At the r²SCAN+rVV10 level, the band of the O-H stretch of OH bonded to two Hf (2 modes per cell) at the reacting site after the step O-H* + O-HfCl3* → (O)2HfCl2* + HCl (earlier: HfCl4 binds at O-H and loses Cl as HCl) on amorphous HfO2 with 6.7 OH per nm² (1.2 nm² cell) (remark: one small patch, and a learned potential made the glass; the product may have lower forms) shows a ⟨d⟩ of the stretching bonds of 0.964 Å and a Cartesian interatomic force constant along the bond of 48.8 eV/Å².

At the r²SCAN level, an O atom (bonded to 2 Ga and 1 Zn; 2.92 Å from the defect) at an O vacancy holding one H (charge -1; as H on metal; the missing O was bonded to 3 Ga; nearest metals Ga at 1.5 Å, Ga at 1.7 Å, Ga at 2.1 Å, Zn at 3.6 Å and Ga at 3.6 Å) in amorphous gallium-zinc oxide (2:1 Ga:Zn) (remark: such values missed their lab check; a learned potential made the glass; metals trap two of the electrons; the sign means little, as η is near 1) shows a ¹⁷O QCC (C_Q) of 4.83 MHz and an EFG asymmetry parameter η of 0.99.